When Ti2NbZn3 [P4/mmm] is calculated with PBEsol, the volume is 15.0 Å³ per atom.
We ran HSE06 on BaZrSn₂O₇ [C2] and found that its volume is 16.4 Å³ per atom.
We ran PET-MAD-S 1.6 (machine-learned potential) on YPTe [P2₁/m] and found that its volume is 24.5 Å³ per atom.
When Ti₃Ni₂Al [P4/mmm] is calculated with r²SCAN, the volume is 14.3 Å³ per atom.